Simulation summary

r2SCAN run on RuLiRbF6 (space group P312, no. 149), (11-20) surface, 5.3 Å slab (remark: doubtful: the run may have ended in a false, metastable or unconverged electronic or spin state) finished: surface energy = 0.73 J/m2
PBEsol run on TiNiAl3 (space group Cmcm) finished: theoretical band gap = 0.00 eV
BEEF-vdW run on Ga2NAs (space group Pm, no. 6), neutral Ga vacancy (site 3 of 6), pure-element reservoirs, 24-atom supercell (remark: doubtful: it includes the strain energy of another functional's geometry) finished: formation energy = 1.01 eV
r2SCAN run on MgSc2Ge2 (space group P4/mbm), (100) surface, 13.9 Å film finished: density of states within about 0.2 eV of the Fermi level = 0.349 states/eV per atom
PBEsol run on Cd2HgO3 (space group R-3m), (11-20) surface, 5.1 Å film finished: ionization potential = 5.15 eV
revPBE0 run on Zn5CdSeTe5 (space group Cm, no. 8), neutral Te vacancy (site 2 of 5), supercell of 36 atoms (remark: doubtful: the step to a band edge, which was taken from another method's bands, may not hold here) finished: theoretical widest gap near the Fermi level = 2.727 eV, theoretical gap between filled and empty levels = 2.727 eV
DD-RSH-CAM run on rubidium lanthanum tungstate (RbLaW2O8) (space group C2/m, no. 12) finished: theoretical widest gap near the Fermi level = 6.822 eV, theoretical gap between filled and empty levels = 6.822 eV
r2SCAN run on Pd3PtTe8 (space group C2/m, no. 12), neutral Pd self-interstitial, supercell of 36 atoms finished: largest shift of a host atom = 0.167 Å